Simulation summary

According to r2SCAN, K2H2P2O6·H2O in P21/c, No. 14 has a calculated band gap of 5.7 eV.
According to HSE06, NaLi2AsF6 in R3, No. 146 has a calculated band gap of 6.8 eV.
At the r2SCAN level, CaCu2SnS4 in I-42m shows a hole mass (in the ab plane) of 1.4 m_e and a hole mass (along c) of 0.76 m_e.
According to r2SCAN+rVV10, NHS2O4F2 in P21 has a mean Bader charge (N) of -1.60 e, a mean Bader charge (H) of 0.56 e, a mean Bader charge (S) of 3.92 e, a mean Bader charge (O) of -1.34 e and a mean Bader charge (F) of -0.71 e.
According to r2SCAN, intermetallic La3Mg7Ga4 in C2/m, No. 12 has a permittivity at 633 nm (ε1) of -4.1 and a permittivity at 633 nm (ε2) of 21.
According to HSE06, Tl2MnTi2S6 (thallium manganese titanium sulfide) in C2/m, No. 12 has a calculated band gap of 1.1 eV.
At the r2SCAN level, intermetallic Ta3Nb3Ir2 in Pmm2, No. 25 shows an absorption of a small sphere in water (400 to 700 nm) of 9.2 μm²/μm³ and an absorption of a small sphere in water (700 to 1350 nm) of 3.1 μm²/μm³.
According to r2SCAN+rVV10, Na4Pu3HfTe8 (sodium plutonium hafnium telluride) in R-3m, No. 166 has a nearest neighbours (Hf–Te) of 2.94 Å, a nearest neighbours (Pu–Te) of 3.14 Å and a nearest neighbours (Na–Te) of 3.17 Å.
At the r2SCAN level, CuCrTiS4 (copper chromium titanium sulfide) in P2, No. 3 shows a mean electron effective mass of 2.10 electron masses.
At the r2SCAN level, 193Ir Mössbauer spectroscopy of intermetallic Co4RhIr3 in C2/m, No. 12 shows a mean isomer shift against Ir metal of 0.67 mm/s.
At the r2SCAN level, intermetallic Ti6CrRh5 in Cmmm, No. 65 shows a mean interband ε2 from 800 to 2500 nm of 32.
According to r2SCAN, V2Ni5Ir2 in P-1 has an electrons per atom (filled shells, V 3d) of 3.9, a band centre from the Fermi level (filled shells, V 3d) of -2.40 eV, an electrons per atom (filled shells, Ni 3d) of 8.8, a band centre from the Fermi level (filled shells, Ni 3d) of -2.05 eV, an electrons per atom (filled shells, Ir 5d) of 8.0 and a band centre from the Fermi level (filled shells, Ir 5d) of -3.83 eV.
At the r2SCAN level, La(SO4)Cl in P21/c, No. 14 shows a mean Bader charge (La) of 2.30 e, a mean Bader charge (S) of 4.10 e, a mean Bader charge (Cl) of -0.71 e and a mean Bader charge (O) of -1.42 e.
According to r2SCAN+rVV10, Rb2Cd2PdBr8 (rubidium cadmium palladium bromide) in C2/m, No. 12 has a mean Bader basin volume (Rb) of 27.4 Å³, a mean Bader basin volume (Cd) of 18.7 Å³, a mean Bader basin volume (Pd) of 19.8 Å³ and a mean Bader basin volume (Br) of 34.8 Å³.
At the r2SCAN level, BaLaPt2As2 (barium lanthanum platinum arsenide) in P-3m1, No. 164 shows a quadrupole coupling size (La) of 9.66 MHz, a highest NQR line (La) of 2.07 MHz, a field gradient Vzz (As) of -15.4 ×10²¹ V/m², a field gradient's asymmetry (As) of 0.00, a quadrupole coupling size (As) of 116 MHz and a highest NQR line (As) of 57.9 MHz.
At the r2SCAN level, Mg2GaNbN4 (magnesium gallium niobium nitride) in Pmn21, No. 31 shows a nearest neighbours (Nb–N) of 1.93 Å, a nearest neighbours (Ga–N) of 1.96 Å and a nearest neighbours (Mg–N) of 2.07 Å.
At the r2SCAN+rVV10 level, C9H11NO4S in P21 shows a hole mass (along b) of 3.0 m_e and a hole mass (at 4° from [101]) of 26 m_e.
At the r2SCAN level, CuInSeS in R3m, No. 160 shows a permittivity at 633 nm (ε1) of 6.0 and a permittivity at 633 nm (ε2) of 4.0.
At the r2SCAN level, intermetallic Sr2MgGa3 in Fmmm, No. 69 shows an electrons per atom (filled shells, Ga 4s) of 1.3, a band centre from the Fermi level (filled shells, Ga 4s) of -6.19 eV, an electrons per atom (filled shells, Ga 4p) of 2.8 and a band centre from the Fermi level (filled shells, Ga 4p) of -1.87 eV.
According to r2SCAN, TiNb3V8 in P3m1 has a unscreened plasma energy of free electrons of 2.56 eV, a least unscreened plasma energy over polarisations of 2.25 eV, a lowest plasmon of 10.18 eV, a plasmonic quality −ε1/ε2 at 633 nm of 0.00, a sunlight absorbed by an opaque piece of 36 % and a daylight through a 10 nm film of 12 %.
At the r2SCAN level, intermetallic NbRu6Al5 in Immm, No. 71 shows a nearest neighbours (Ru–Al) of 2.59 Å and a nearest neighbours (Nb–Ru) of 2.64 Å.
According to HSE06, Ca4Ta2O9 (calcium tantalum oxide) in P63/m, No. 176 has a calculated band gap of 6.2 eV.
According to r2SCAN, Zr4SnSi (zirconium tin silicide) in P4/mcc, No. 124 has an interband ε2 (3 eV) of 13 and an interband ε2 (5 eV) of 10.
According to r2SCAN+rVV10, Nb2WSeS5 in Cm has a unscreened plasma energy of free electrons of 2.73 eV, a least unscreened plasma energy over polarisations of 0.41 eV, a lowest plasmon of 1.04 eV, a width of clear window above plasmon of 1.04 eV, a sunlight absorbed by an opaque piece of 68 % and a daylight through a 10 nm film of 65 %.
At the r2SCAN level, Li2CeSbS4 in Imma, No. 74 shows a nearest neighbours (Li–S) of 2.74 Å, a nearest neighbours (Sb–S) of 2.77 Å and a nearest neighbours (Ce–S) of 2.83 Å.
At the r2SCAN level, NaH2SI in Pmma, No. 51 shows a r2SCAN gap without the coupling of 4.50 eV.
At the r2SCAN level, intermetallic MnRhCuAu in I-4m2, No. 119 shows a volume of 14 Å³ per atom.
At the r2SCAN level, Ba2SmOsO6 (barium samarium osmium oxide) in Fm-3m, No. 225 shows an electron density of states mass of 1.4 m_e, an effective density of conduction states at 300 K of 4.3e+19 per cm³, a distance to the next conduction band of its spin of 0.63 eV, a hole mass of 2.2 m_e, a hole density of states mass of 3.3 m_e and an effective density of valence states at 300 K of 1.5e+20 per cm³.
According to r2SCAN, intermetallic YCuGa6 in P4/mmm, No. 123 has a permittivity at 633 nm (ε1) of -2.8 and a permittivity at 633 nm (ε2) of 27.
At the r2SCAN level, DyRu2Ge2 (dysprosium ruthenium germanide) in I4/mmm, No. 139 (remark: metallic, and in good metals electrons carry most of the heat) shows a bulk over shear modulus of 2.26, a longitudinal sound speed of 4.96 km/s, a transverse sound speed of 2.62 km/s, a mean sound speed of 2.93 km/s, a Debye temperature of 335 K and a minimum lattice thermal conductivity of 0.84 W/(m K).
According to r2SCAN, intermetallic V5Ni7 in C2/m, No. 12 has a resistivity times mean free path along worst axis of 25.8 ×10⁻¹⁶ Ω m².
At the r2SCAN level, intermetallic Ba2RhAg2 in C2/m, No. 12 shows a plasma frequency of 2.68 eV, a rms Fermi velocity of 4.11 ×10⁵ m/s, a resistivity times mean free path of 29.9 ×10⁻¹⁶ Ω m², a lowest plasma frequency of 2.29 eV, a highest plasma frequency of 3.32 eV and a resistivity times mean free path along best axis of 20.5 ×10⁻¹⁶ Ω m².